HSE06 on r2SCAN geometries gives a Zn atom (bonded to 4 O; 2.39 Å from the defect) at interstitial H (charge -1; as a hydroxyl; nearest metals Ga at 2.4 Å, In at 2.4 Å, Zn at 2.4 Å, In at 2.7 Å and Ga at 3.4 Å) in a-InGaZnO$_{4}$ model prepared by cooling at 3 K/ps (remark: such values missed their lab check; a learned potential made the glass; metals trap two of the electrons, and in HSE06 such forms are almost never as stable as charge +1; includes a lasting rearrangement of the glass) a quadrupole coupling C_Q of ⁶⁷Zn of 23.4 MHz.
r2SCAN+rVV10 predicts that the reaction AlI2* + F* → Al vacancy + AlFI2(g) at a top Al atom (originally bonded to 3 O and 3 F) on fluorinated α-Al$_{2}$O$_{3}$(0001) with 15.3 F/nm² (surface unit cell of 1.37 nm²) (remark: not checked against measurements) has a desorption energy of the etch product of 1.58 eV.
rev-vdW-DF2 predicts that the step in which adsorbed CH2CNCH and adsorbed O react to give adsorbed CH2CNC and adsorbed OH on Ir(111) (remark: not checked against measurements) has a reaction energy (each species adsorbed separately) of 0.38 eV.
ωB97M-V/SMD//B3LYP-D4 gives the aqueous cleavage of the Si-O bond of Si(CH3)3-OSi(OH)3 (a cluster model of a silylated oxide or low-k film) by water (helped by F⁻) (direct reaction in 1 M etchant without forming an adduct, 3 extra explicit solvent waters) (remark: this method missed its lab check) a Gibbs energy of the reactant complex relative to the separated reactants (25 °C) of 11.2 kJ/mol, a Gibbs energy of the transition state relative to the separated reactants (Si-O forms, Si-O breaks and H transfer, 25 °C) of 112.2 kJ/mol and a Gibbs energy of the product complex relative to the separated reactants (25 °C) of 24.1 kJ/mol.
LDA on r2SCAN+rVV10 geometries predicts that a slab model of the orthorhombic Pca21 ZrO$_{2}$ (001) surface (free-standing, 6 cation layers) (clean slab at +3% equibiaxial strain, polar axis along [001], surfaces named for the initial (as-cut) polarization direction) (remark: not checked against measurements; the film left that phase as it relaxed, and what it became depends on the search) has an excess energy per surface area (mean of both faces, relative to the equally strained crystal) of 1.314 J/m², an energy relative to the bulk monoclinic (P21/c) phase without strain of 554.6 meV per cation and a vacuum level at the polarization's positive face minus that at its negative face of -0.01 eV.
r2SCAN+rVV10 predicts that the reaction O-H* + SiMe3(NMe2) → O-SiMe3* + HNMe2 (first ligand exchange) on dried amorphous SiO2, with strained, exposed Si and 1.4 free OH per nm² (1.45 nm² cell) (remark: one patch of a glass that a learned potential made) has a H-N distance at the transition state (a bond that the reaction forms) of 1.03 Å, a Si-O distance at the transition state (a bond that the reaction forms) of 2.29 Å, a O-H distance at the transition state (a bond that the reaction breaks) of 1.87 Å, a Si-N distance at the transition state (a bond that the reaction breaks) of 1.91 Å and a lower bound on the transition state's imaginary frequency of 75 cm-1.
PBEsol + dilute-defect thermodynamics with r2SCAN vibrations gives Al vacancy in Al4Ca in I4/mmm (site of multiplicity 4 and symmetry -4m2) (remark: the same calculation in r2SCAN missed its lab check on diffusion in compounds) a log10 of the equilibrium concentration per lattice site at 400 °C (stoichiometric crystal) of -4.3, a log10 of the equilibrium concentration per lattice site at 400 °C (0.2 at.% excess Al) of -4.7 and a log10 of the equilibrium concentration per lattice site at 400 °C (0.2 at.% excess Ca) of -2.1.
HSE06 predicts that the (H$_{i}$–Ge$_{Si}$) defect complex in 4H-silicon carbide in #186 (4H polytype, charge 0, spin 1/2, on the quasi-cubic site of Si, about Cs symmetry, nucleus: Ge with 4 C at 1.95 to 1.96 Å, part of the defect, 2.5 Å from the atom with the most spin) (remark: this charge is never the stable one; the isotropic part lacks core polarization) has a principal ⁷³Ge hyperfine value (smallest in size) of -5.57 MHz, a principal ⁷³Ge hyperfine value (middle in size) of -5.74 MHz and a principal ⁷³Ge hyperfine value (largest in size) of -6.88 MHz.
ωB97M-V//ωB97X-D3(BJ) gives the gas-phase dissociation TiF3(OH) → TiF2(OH) + F (remark: not checked against measurements) a bond dissociation energy at 0 K of 5.59 eV.
B2GP-PLYP-D3(BJ)//ωB97X-D3(BJ) gives the gas-phase ion-pair formation e⁻ + MoCpCl(CO) → MoCpCl⁻ + CO⁺ + e⁻ (remark: not checked against measurements) a thermochemical threshold energy at 0 K of 14.49 eV.
RPBE//rev-vdW-DF2 gives Ru(cymene)(chd) adsorbed on Ru(0001) precovered with 5.0 H per nm² (1.59 nm² cell, chd: 1,3-cyclohexadiene, cymene: p-cymene) (remark: the same calculation in rev-vdW-DF2 missed its lab check on clean surfaces; the search may have missed a lower arrangement of the layer) an adsorption energy (negative if bound) of 1.18 eV and a change in adsorption energy from the clean surface (positive if weaker) of 0.14 eV.
PBE0-D3(BJ)//ωB97X-D3(BJ) gives the gas-phase dissociative ionization e⁻ + Mo(NMe2)3 → Mo(NMe2)2 + NMe2⁺ + 2 e⁻ (remark: not checked against measurements; a ground state's spin is unsure; the ion is taken intact, though it has a lower isomer) a thermochemical threshold energy at 0 K of 11.75 eV.